Calculated properties

Formula	Symmetry	Case	Method	Remark	Result
(100) surface of Si0.5Ge0.5 with each dimer capped by OH at silicon and H at germanium, the groups alternating sides along the row	-	C atom (in C2H5Zn; bonded to 2 H, C and Zn) of reacted ZnEt2 (split into C2H5Zn (on Ge and O) and C2H5 (on Si)), adsorbate coverage of 0.82 per nm²	r²SCAN ΔSCF on r²SCAN+rVV10 geometries	its lab check passed, but had no case like this; one random arrangement of the alloy; other products may be lower	core-level C 1s binding energy (from the vacuum level of the adsorbate-free surface, calibrated to one measured line) 288.28 eV
Hf at the Σ5 (210)/[001] symmetric tilt GB in body-centred cubic Mo	-	areal solute density 1/0.89 nm⁻²	r²SCAN	not checked against measurements	free-surface segregation energy from a substitutional site in bulk Mo (negative if bound) (solute left where the cleavage finds it) -0.72 eV
interstitial C at the Σ3 (112)[1-10] symmetric tilt grain boundary in fluorite CoSi2	-	0.96 solute atoms per nm²	r²SCAN	not checked against measurements	segregation energy from the same sort of site in bulk CoSi2 (negative if bound) (most stable site) -0.71 eV
gaseous Te(OH)(OtBu)	-	name: (tert-butoxo)(hydroxo)tellurium	ωB97M-V//ωB97X-D3(BJ)	-	Te 5p share of the extra electron's orbital in the relaxed anion 90 %; O 2p share of the extra electron's orbital in the relaxed anion 6 %; root-mean-square radius of the extra electron's orbital in the relaxed anion 1.7 Å
an extra Li atom in amorphous GeSe	-	charge +1, mean over cells	PBEsol on r²SCAN geometries	not checked against measurements; a learned potential made the glass	barrier to migrate 10 Å from its lowest site 0.61 eV
indium zinc oxide (amorphous, 1 In per 2 Zn)	-	H atom (neighbours Zn at 1.67 Å (which has 3 O), Zn at 1.70 Å (4 O); nearest O at 2.46 and 2.54 Å) at an O vacancy holding one H (charge -1; as H on metal; the missing O was bonded to 4 Zn; nearest metals Zn at 1.6 Å, Zn at 1.6 Å, Zn at 1.8 Å, Zn at 2.1 Å and Zn at 3.3 Å)	LAK on r²SCAN geometries	such values missed their lab check, which had only other elements; a learned potential made the glass; it may ionize in a larger cell; metals trap two of the electrons, and in HSE06 such forms are almost never as stable as charge +1; the sign means little, as η is near 1	quadrupole coupling C_Q of ²H -0.043 MHz; field-gradient asymmetry η 0.89
partially Cl-substituted Ge(111):H (one H per top Ge atom, 7.2 H nm⁻² exchanged for Cl)	-	reaction H(surface) + 1/2 Cl2(g) → Cl(surface) + 1/2 H2(g), 1.25 nm² surface cell	r²SCAN+rVV10	this method missed its lab check on metals	mean reaction energy (from zero up to this coverage) -1.59 eV
ordered Hf0.5Zr0.5O2	#2	Se dopant on an O site (SeO), ordered alloy, 2i site coordinated by 1 Hf, 2 Zr and 1 O (mean distance 2.20 Å), elemental reservoirs	rev-vdW-DF2 with HSE06 band edges	not checked against measurements	formation energy with Fermi level in mid gap 6.38 eV; most stable charge with Fermi level in mid gap 0.00 e